H2O adsorbed on Ru(10-15) precovered with 0.6 cymene per nm², 1.69 nm² cell, cymene: p-cymene / RPBE//rev-vdW-DF2 (remark: the same calculation in rev-vdW-DF2 missed its lab check on clean surfaces; the search may have missed a lower arrangement of the layer) / adsorption energy (negative if bound): -0.40 eV
H2O adspecies on the Al termination of NiAl(100) / rev-vdW-DF2 (remark: this method missed its lab check) / adsorption energy (negative if bound): -0.87 eV